Bi2 Pd4 Sr1 (space group I4/mcm), Au-for-Pd substitution, 12.5% Au substitution; DFT (LDA); DOS within ~0.4 eV of E_F: 0.488 states/eV per atom
Cu1 In7 La2 (space group P4mm), Ag-for-Cu substitution, 1 of 4 replaced; DFT-r2SCAN; DOS within ~0.4 eV of E_F: 0.385 states/eV per atom
LaCu2GaSn (space group P4/nmm), neutral Cu-on-La antisite, 30-atom cell; r²SCAN+SOC; DOS within ~0.4 eV of E_F: 0.418 states/eV per atom
Au1 Cu1 (space group Pm-3m); HSEsol; DOS within ~0.4 eV of E_F: 0.214 states/eV per atom
Al4 Mo11 Nb1 (space group Amm2), neutral vacancy on the Mo sublattice (site 5 of 6), 32-atom simulation cell; DFT-HSE06; DOS within ~0.4 eV of E_F: 0.414 states/eV per atom
diiron silicide (space group P-3m1), Ge-for-Si substitution, 1 of 12 replaced; DFT-r2SCAN (remark: doubtful); DOS within ~0.4 eV of E_F: 0.424 states/eV per atom; degree of spin polarisation around E_F: 31.12 %; total spin magnetic moment of the cell: 24.24 μ_B; largest single-site spin moment (m_max): 2.801 μ_B
Y3Se2 (space group R-3m), neutral Y vacancy (3-fold site), 35-atom cell; DFT-PBEsol; DOS within ~0.4 eV of E_F: 0.766 states/eV per atom
Ag2CuSbSe4 (space group I-42m), Li substituting for Ag, 1 in 8; DFT-PBEsol; DOS within ~0.4 eV of E_F: 0.382 states/eV per atom
CaTi2Ga4 (space group I4/mmm); r²SCAN+SOC; DOS within ~0.4 eV of E_F: 0.706 states/eV per atom
Rh3Sn4 (space group R-3m); DFT-r2SCAN; DOS within ~0.4 eV of E_F: 0.435 states/eV per atom
Bi1 O8 Sc2 W1 (space group Cmmm); r²SCAN+rVV10; DOS within ~0.4 eV of E_F: 0.109 states/eV per atom
Ca4Pd2N (space group I4/mmm), H substituting for N, 1 in 5; DFT-PBEsol; DOS within ~0.4 eV of E_F: 0.443 states/eV per atom
Ba1 Li3 O12 Ta4 (space group Im-3), neutral vacancy on the Li sublattice, 40-atom simulation cell; DFT-r2SCAN (remark: doubtful: the average over energy may be far from the value at the Fermi level itself, and can even change the other way); DOS within ~0.4 eV of E_F: 0.107 states/eV per atom
Pd4 V3 (space group Cmmm), Ag-for-Pd substitution (15-fold site), 1 of 16 replaced; DFT-PBEsol; DOS within ~0.4 eV of E_F: 0.857 states/eV per atom
Ba2Pd4InSn3 (space group P-4m2), neutral Pd vacancy (site 2 of 3), 30-atom cell; SCAN+rVV10; DOS within ~0.4 eV of E_F: 0.565 states/eV per atom
Cu1 Lu2 Pd1 (space group Pmc21); DFT-PBEsol; DOS within ~0.4 eV of E_F: 0.606 states/eV per atom; Voigt–Reuss–Hill shear modulus: 33.25 GPa; Young's modulus E in the Hill approximation: 89.21 GPa; ω_max(Γ) of the simulation cell: 168.4 cm⁻¹; Poisson's ratio (Hill): 0.341; longitudinal sound velocity v_l (polycrystalline): 3.562 km/s
In1 Ni8 Sn2 (space group Immm); r²SCAN+rVV10; DOS within ~0.4 eV of E_F: 0.871 states/eV per atom
Au8Cu7Mo (space group I4/mmm), middle pair; GAM; DOS within ~0.4 eV of E_F: 0.378 states/eV per atom
CsCl-type IrAl, Ti-for-Al substitution, 1 of 16 replaced; DFT-PBEsol (remark: doubtful: the average over energy may be far from the value at the Fermi level itself, and can even change the other way); DOS within ~0.4 eV of E_F: 0.465 states/eV per atom
C6 Cr23 (space group Fm-3m), Zr-for-Cr substitution (12-fold site), 1 of 23 replaced; DFT (LDA); DOS within ~0.4 eV of E_F: 0.900 states/eV per atom
Ga1 Li2 Rh1 (space group F-43m), neutral vacancy on the Li sublattice (next to 4 Ga and 4 Li), 32-atom simulation cell; SCAN+rVV10 (remark: doubtful: the cell isn't fully relaxed); DOS within ~0.4 eV of E_F: 0.309 states/eV per atom
Sc4ZrTi3Co8 (space group Pm-3m); DFT-r2SCAN (remark: doubtful); DOS within ~0.4 eV of E_F: 0.396 states/eV per atom; degree of spin polarisation around E_F: 54.58 %; Voigt–Reuss–Hill shear modulus: 78.61 GPa; Young's modulus E in the Hill approximation: 195.0 GPa; ω_max(Γ) of the simulation cell: 320.3 cm⁻¹; largest single-site spin moment (m_max): 1.281 μ_B
PtPd4Cu3 (space group Pmma), neutral Pt vacancy, 32-atom cell; DFT-PBEsol; DOS within ~0.4 eV of E_F: 0.999 states/eV per atom
C1 Co3 Zn1 (space group R-3m), Mg-for-Zn substitution, 1 of 7 replaced; DFT-r2SCAN (remark: doubtful: the cells may be in different spin or electronic states, so their differences needn't come from the stated change); DOS within ~0.4 eV of E_F: 0.662 states/eV per atom; degree of spin polarisation around E_F: -44.39 %; total spin magnetic moment of the cell: 25.55 μ_B; largest single-site spin moment (m_max): 1.484 μ_B
Co1 Fe1 Ta4 (space group I422), neutral H at an interstitial site, 24-atom simulation cell; vdW-DF3-opt2; DOS within ~0.4 eV of E_F: 0.977 states/eV per atom
Co2 Sb3 (space group R-3c); DFT-HSE06 (remark: doubtful: the average over energy may be far from the value at the Fermi level itself, and can even change the other way); DOS within ~0.4 eV of E_F: 0.460 states/eV per atom
Bi2 Ge1 Te1 Y4 (space group P2/m), I-for-Te substitution, 1 of 4 replaced; optB88-vdW; DOS within ~0.4 eV of E_F: 0.241 states/eV per atom
Au3 Ba4 (space group P-1); BEEF-vdW; DOS within ~0.4 eV of E_F: 0.728 states/eV per atom
1T-NbSe2 (space group P-3m1), Zr substituting for Nb, 25% Zr; r²SCAN+rVV10; DOS within ~0.4 eV of E_F: 0.526 states/eV per atom
Ba1 Ga2 Ge2 (space group Cmcm), neutral vacancy on the Ba sublattice, 30-atom simulation cell; DFT-HSE06; DOS within ~0.4 eV of E_F: 0.187 states/eV per atom
Mg2 Ni1 Rh1 Sb2 (space group C2/c); HISS; DOS within ~0.4 eV of E_F: 0.324 states/eV per atom
cubic MgTi2O4, Mn-for-Ti substitution, 6.25% Mn substitution; DFT-HSE06; DOS within ~0.4 eV of E_F: 0.054 states/eV per atom; degree of spin polarisation around E_F: 99.97 %; total spin magnetic moment of the cell: 19 μ_B; largest single-site spin moment (m_max): 4.406 μ_B